Within PBEsol, NaSc₇N₇ (sodium scandium nitride) in P4/mmm is found to have a cell volume per atom of 12.2 A^3/atom.

monoclinic Ba<sub>2</sub>Pt<sub>8</sub>Rb in Cm was studied in r2SCAN, where its calculated E<sub>gap</sub> equals 0.00 eV.